Simulation summary

Crystal	Symmetry	System	Theory	Result
(11-20) Ag6 Cu1 surface	R-3, No. 148	d_slab = 3.7 Å	r2SCAN+rVV10	DOS near EF (about ±0.2 eV) 0.279 states/eV per atom
(100) Pd2 Y1 Zn4 surface	P42/mnm, No. 136	d_slab = 3.7 Å	r2SCAN+D3(BJ)-ATM	work function 3.85 eV